Computed values

PBEsol+DMFT predicts that N2Ni3 in R-3c (keeping the Cr3N2 lattice) has a maximum long-time d-shell magnetic moment in the paramagnetic phase of 0.169 Bohr magnetons, a maximum equal-time d-shell moment of 1.155 Bohr magnetons and a quasi-particle mass in units of the bare band mass of 1.407.
PBEsol+DMFT predicts that Ni4Pt4Cu in I4/mmm (-3% biaxial strain in the (110) plane) has a maximum long-time d-shell magnetic moment in the paramagnetic phase of 0.351 Bohr magnetons, a maximum equal-time d-shell moment of 1.044 Bohr magnetons and a quasi-particle mass in units of the bare band mass of 1.718.